Simulation summary

Task: estimate the transition-state theory on rev-vdW-DF2//r²SCAN+rVV10 result for the reaction O-H* + RuCpEt(CO)2 → O-RuEt(CO)2* + CpH (RuCpEt(CO)2 = dicarbonyl(cyclopentadienyl)(ethyl)ruthenium) on amorphous Ta2O5 with 4.7 OH per nm² (1.27 nm² cell, gas at 10 Pa) (remark: this method missed its lab check on sticking probabilities; one patch of a glass that a learned potential made; the slab has a lower form; with estimated vibrations).
Answer: log10 of the site-normalised net rate (s⁻¹) at 150 °C, parallel reactions not considered -8.1, log10 of the site-normalised net rate (s⁻¹) at 250 °C, parallel reactions not considered -6.3, log10 of the site-normalised net rate (s⁻¹) at 350 °C, parallel reactions not considered -5.1 and log10 of the site-normalised net rate (s⁻¹) at 450 °C, parallel reactions not considered -4.4

Q: What does transition-state theory on r²SCAN+rVV10 give for the reaction C5H13O2Si* + H* → C3H8 + C2H6O2Si* at a full inhibitor layer of trimethoxy(propyl)silane (bound by Si(nPr)(OMe)3 + H* → SiC5H13O2* + CH4O; 2.5 per nm²) on amorphous HfO2 with 6.7×10¹⁴ OH/cm² (lateral cell area: 1.19 nm²) (remark: this method missed its lab check on layers' densities and losses; one patch of a glass that a learned potential made; the loss may only thin the layer; with estimated vibrations)?
A: The log10 of the site-normalised net rate (s⁻¹) at 150 °C, parallel reactions not considered is -12.2, the log10 of the site-normalised net rate (s⁻¹) at 250 °C, parallel reactions not considered is -7.1, the log10 of the site-normalised net rate (s⁻¹) at 350 °C, parallel reactions not considered is -3.7 and the log10 of the site-normalised net rate (s⁻¹) at 450 °C, parallel reactions not considered is -1.2.

Q: What does transition-state theory on optB88-vdW//r²SCAN+rVV10 give for the reaction [C2H3O2]* + HfCp(OMe)3 → OMe* + [C2H3O2]Hf(C5H5)(OMe)2* (HfCp(OMe)3 = (cyclopentadienyl)trimethoxohafnium) at a full inhibitor layer of acetic acid (bound by AcOH → C2H3O2* + ½ H2; 7.6 per nm²), less one molecule per cell, on bare Ru(0001) surface (at a gas pressure of 10 Pa, in a 1.57 nm² simulation cell) (remark: not checked against measurements; from a constrained structure, not a true saddle; the product can fall back, so it assumes a further step that takes 1 s; with estimated vibrations)?
A: The log10 of the site-normalised net rate (s⁻¹) at 150 °C, parallel reactions not considered is -16.4, the log10 of the site-normalised net rate (s⁻¹) at 250 °C, parallel reactions not considered is -17.1 and the log10 of the site-normalised net rate (s⁻¹) at 350 °C, parallel reactions not considered is -17.4.

Q: What does transition-state theory on optB88-vdW//r²SCAN+rVV10 give for the reaction O-H* + MoCl5 → O-MoCl4* + HCl at a full inhibitor layer of trichloro(propyl)silane (bound by Si(nPr)Cl3 + H* → SiC3H7Cl2* + HCl; 2.7 per nm²) on amorphous Al2O3 with 7.2×10¹⁴ OH/cm² (at a gas pressure of 10 Pa, in a 1.11 nm² simulation cell) (remark: not checked against measurements; one patch of a glass that a learned potential made; the slab has a lower form; with estimated vibrations)?
A: The log10 of the site-normalised net rate (s⁻¹) at 250 °C, parallel reactions not considered is -4.5, the log10 of the site-normalised net rate (s⁻¹) at 400 °C, parallel reactions not considered is -3.7 and the log10 of the site-normalised net rate (s⁻¹) at 550 °C, parallel reactions not considered is -3.2.

Q: What does transition-state theory on optB88-vdW//r²SCAN+rVV10 give for the reaction HfCp2Me2 → Hf(C5H5)Me2* + C5H5* (HfCp2Me2 = bis(cyclopentadienyl)dimethylhafnium) on bare Pt(111) surface (at a gas pressure of 10 Pa, in a 1.07 nm² simulation cell) (remark: r2SCAN+rVV10 missed its lab check on sticking probabilities; a higher saddle may lie on the way; a lower, reacted state exists; its electronic state is in doubt; the product can fall back, so it assumes a further step that takes 1 s)?
A: The log10 of the site-normalised net rate (s⁻¹) at 150 °C, parallel reactions not considered is 4.1, the log10 of the site-normalised net rate (s⁻¹) at 250 °C, parallel reactions not considered is 3.9, the log10 of the site-normalised net rate (s⁻¹) at 350 °C, parallel reactions not considered is 1.4 and the log10 of the site-normalised net rate (s⁻¹) at 450 °C, parallel reactions not considered is -0.8.

Q: What does transition-state theory on optB88-vdW//r²SCAN+rVV10 give for the reaction [O]* + MoCp2H2 → H* + [O]MoH(C5H5)2 (MoCp2H2 = bis(cyclopentadienyl)dihydridomolybdenum) at a full inhibitor layer of acetic acid (bound by AcOH → C2H3O* + O* + ½ H2; 3.9 per nm²), less one molecule per cell, on bare Mo(110) surface (at a gas pressure of 10 Pa, in a 1.54 nm² simulation cell) (remark: not checked against measurements; a spectator ligand has slipped on or left its metal; from a constrained structure, not a true saddle; with estimated vibrations)?
A: The log10 of the site-normalised net rate (s⁻¹) at 150 °C, parallel reactions not considered is -24.6, the log10 of the site-normalised net rate (s⁻¹) at 250 °C, parallel reactions not considered is -17.0 and the log10 of the site-normalised net rate (s⁻¹) at 350 °C, parallel reactions not considered is -13.4.

Q: What does transition-state theory on r²SCAN+rVV10 give for the reaction N-H* + HfCl4 → N-HfCl3* + HCl at a full inhibitor layer of butanoic acid (bound by nPrCOOH + NH2* → C4H7O2* + NH3; 4.3 per nm²), less one molecule per cell, on a-Si3N4 with 4.3 NH2/nm² and 4.3 NH/nm² (at a gas pressure of 10 Pa, in a 1.16 nm² simulation cell) (remark: not checked against measurements; its edge-sharing tetrahedra may be unusually reactive; one patch of a glass that a learned potential made; the slab has a lower form; with estimated vibrations)?
A: The log10 of the site-normalised net rate (s⁻¹) at 150 °C, parallel reactions not considered is -6.3, the log10 of the site-normalised net rate (s⁻¹) at 250 °C, parallel reactions not considered is -2.6 and the log10 of the site-normalised net rate (s⁻¹) at 350 °C, parallel reactions not considered is -1.5.

Task: estimate the transition-state theory on r²SCAN+rVV10 result for the reaction Ru(dmbd)(CO)3 → Ru(CO)3* + dmbd* (Ru(dmbd)(CO)3 = tricarbonyl(2,3-dimethylbutadiene)ruthenium) at a full inhibitor layer of butanethiol (bound by BuSH → C4H9S* + ½ H2; 5.6 per nm²), less one molecule per cell, on clean TiN (100) facet (at a gas pressure of 10 Pa, in a 1.78 nm² simulation cell) (remark: not checked against measurements; from a constrained structure, not a true saddle; its electronic state is in doubt; the final products' energy is unknown; the inhibitors move aside, over an unknown barrier; the reference layer relaxed to a lower form; with estimated vibrations).
Answer: log10 of the site-normalised net rate (s⁻¹) at 150 °C, parallel reactions not considered -54.6, log10 of the site-normalised net rate (s⁻¹) at 250 °C, parallel reactions not considered -44.8 and log10 of the site-normalised net rate (s⁻¹) at 350 °C, parallel reactions not considered -38.2

Q: What does transition-state theory on r²SCAN+rVV10 give for the reaction N-H* + Si3H8 → N-SiH2(SiH3)* + SiH4 on amorphous Si2N2O with 1.7 NH2, 3.4 OH and 3.4 NH per nm² (1.18 nm² cell, gas at 10 Pa) (remark: this method missed its lab check on sticking probabilities; its edge-sharing tetrahedra may be unusually reactive; one patch of a glass that a learned potential made; the slab has a lower form; with estimated vibrations)?
A: The log10 of the site-normalised net rate (s⁻¹) at 150 °C, parallel reactions not considered is -15.4, the log10 of the site-normalised net rate (s⁻¹) at 250 °C, parallel reactions not considered is -12.7, the log10 of the site-normalised net rate (s⁻¹) at 350 °C, parallel reactions not considered is -10.8 and the log10 of the site-normalised net rate (s⁻¹) at 450 °C, parallel reactions not considered is -9.5.

Q: What does transition-state theory on HSE06-D3(BJ)//r²SCAN+rVV10 give for the reaction O-H* + RuO4 → O-RuO3(OH)* at a full inhibitor layer of butyltrihydroxysilane (bound by Si(nBu)(OH)3 + H* → SiC4H11O2* + H2O; 2.8 per nm²) on amorphous SiO2 with 4.1×10¹⁴ OH/cm² (at a gas pressure of 10 Pa, in a 1.45 nm² simulation cell) (remark: not checked against measurements; one patch of a glass that a learned potential made; the product can fall back, so it assumes a further step that takes 1 s; the slab has a lower form; with estimated vibrations)?
A: The log10 of the site-normalised net rate (s⁻¹) at 150 °C, parallel reactions not considered is -25.2, the log10 of the site-normalised net rate (s⁻¹) at 250 °C, parallel reactions not considered is -22.7 and the log10 of the site-normalised net rate (s⁻¹) at 350 °C, parallel reactions not considered is -21.0.

Q: What does transition-state theory on optB88-vdW//r²SCAN+rVV10 give for the reaction [Cl]* + Ru(EtCp)2 → EtCp* + [Cl]Ru(EtCp) (Ru(EtCp)2 = bis(ethylcyclopentadienyl)ruthenium) at a full inhibitor layer of trichloro(propyl)silane (bound by Si(nPr)Cl3 → SiC3H7Cl2* + Cl*; 2.0 per nm²), less one molecule per cell, on bare Cu(111) surface (at a gas pressure of 10 Pa, in a 1.48 nm² simulation cell) (remark: not checked against measurements; a lower path may exist; from a constrained structure, not a true saddle; the products lie above the transition state; with estimated vibrations)?
A: The log10 of the site-normalised net rate (s⁻¹) at 150 °C, parallel reactions not considered is -18.5, the log10 of the site-normalised net rate (s⁻¹) at 250 °C, parallel reactions not considered is -13.6 and the log10 of the site-normalised net rate (s⁻¹) at 350 °C, parallel reactions not considered is -11.0.

Q: What does transition-state theory on r²SCAN+rVV10 give for the reaction Hhfac → hfac* + H* (by O-H scission; Hhfac = hexafluoroacetylacetone (enol)) on bare W(110) surface (at a gas pressure of 10 Pa, in a 1.13 nm² simulation cell) (remark: this method missed its lab check on sticking probabilities)?
A: The log10 of the site-normalised net rate (s⁻¹) at 150 °C, parallel reactions not considered is 4.1, the log10 of the site-normalised net rate (s⁻¹) at 250 °C, parallel reactions not considered is 4.2, the log10 of the site-normalised net rate (s⁻¹) at 350 °C, parallel reactions not considered is 4.2 and the log10 of the site-normalised net rate (s⁻¹) at 450 °C, parallel reactions not considered is 4.1.

Q: What does transition-state theory on r²SCAN+rVV10 give for the reaction O-H* + HfCl4 → O-HfCl3* + HCl at a full inhibitor layer of (dimethylamino)trimethylsilane (bound by SiMe3(NMe2) + H* → SiC3H9* + C2H7N; 3.4 per nm²), less one molecule per cell, on amorphous InGaZnO4 with 6.9×10¹⁴ OH/cm² (at a gas pressure of 10 Pa, in a 1.16 nm² simulation cell) (remark: not checked against measurements; from a constrained structure, not a true saddle; one patch of a glass that a learned potential made; the rate leaves out the wait in a deeper state, so may be far too fast; the slab has a lower form; the top may be a constrained point on the way into the layer; with estimated vibrations)?
A: The log10 of the site-normalised net rate (s⁻¹) at 150 °C, parallel reactions not considered is 1.0, the log10 of the site-normalised net rate (s⁻¹) at 250 °C, parallel reactions not considered is 0.6 and the log10 of the site-normalised net rate (s⁻¹) at 350 °C, parallel reactions not considered is 0.5.

Q: What does transition-state theory on r²SCAN+rVV10 give for the reaction HfCl4 → HfCl3* + Cl* (with one of the surface's OH pulled off it and onto the Hf) on Cu2O(100) with 5.6 bridging OH per nm² (a model of copper's native oxide) (1.43 nm² cell, gas at 10 Pa) (remark: this method missed its lab check on sticking probabilities; a lower path may exist; the product can fall back, so it assumes a further step that takes 1 s)?
A: The log10 of the site-normalised net rate (s⁻¹) at 150 °C, parallel reactions not considered is 3.2, the log10 of the site-normalised net rate (s⁻¹) at 250 °C, parallel reactions not considered is 2.7, the log10 of the site-normalised net rate (s⁻¹) at 350 °C, parallel reactions not considered is 2.4 and the log10 of the site-normalised net rate (s⁻¹) at 450 °C, parallel reactions not considered is 1.0.

Task: estimate the transition-state theory on HSE06-D3(BJ)//r²SCAN+rVV10 result for the reaction O-[C3H9Si]* + Zr(NMe2)4 → O-Zr(NMe2)3* + [C3H9Si]NMe2 (Zr(NMe2)4 = tetrakis(dimethylamido)zirconium) at a full inhibitor layer of (dimethylamino)trimethylsilane (bound by SiMe3(NMe2) + H* → SiC3H9* + C2H7N; 3.0 per nm²), less one molecule per cell, on hydroxylated m-ZrO2(-111) with 4.5 bridging OH/nm² (at a gas pressure of 10 Pa, in a 1.33 nm² simulation cell) (remark: not checked against measurements; from a constrained structure, not a true saddle; the top may be a constrained point on the way into the layer; with estimated vibrations).
Answer: log10 of the site-normalised net rate (s⁻¹) at 150 °C, parallel reactions not considered -10.8, log10 of the site-normalised net rate (s⁻¹) at 250 °C, parallel reactions not considered -10.0 and log10 of the site-normalised net rate (s⁻¹) at 350 °C, parallel reactions not considered -9.3

Q: What does transition-state theory on optB88-vdW//r²SCAN+rVV10 give for the reaction C2H3O2* → C2H3O* + O* at a full inhibitor layer of acetic acid (bound by AcOH → C2H3O2* + H*; 3.2 per nm²) on bare TiSi2 (C54) (001) (lateral cell area: 1.57 nm²) (remark: r2SCAN+rVV10 missed its lab check on layers' densities and losses; faster ways of decomposing weren't searched; no saddle was found; the product can fall back, so it assumes a further step that takes 1 s; the products may lie far above their lowest places; the slab has a lower form)?
A: The log10 of the site-normalised net rate (s⁻¹) at 150 °C, parallel reactions not considered is -0.8, the log10 of the site-normalised net rate (s⁻¹) at 250 °C, parallel reactions not considered is -0.7, the log10 of the site-normalised net rate (s⁻¹) at 350 °C, parallel reactions not considered is -0.6 and the log10 of the site-normalised net rate (s⁻¹) at 450 °C, parallel reactions not considered is -0.5.